Simulation summary

Calculations on a C vacancy near the interface of SiO2 on 4H-SiC(11-20) (interface 2, 6.8 Å deep in SiC (4H polytype), site with Si coordination number 4) with hybrid DFT (HSE06) (remark: one site in one model; a metastable level; this method missed its lab check) yield an optical charge-transition level from charge 0 to -1, relative to the 4H-SiC VBM of 3.33 eV, an ionic relaxation energy in charge state -1 after a vertical transition from charge state 0 of 0.53 eV, an optical charge-transition level from charge -1 to 0, relative to the 4H-SiC VBM of 2.15 eV, an ionic relaxation energy in charge state 0 after a vertical transition from charge state -1 of 0.65 eV and a ΔQ (0/-1) of 2.9 amu^½ Å.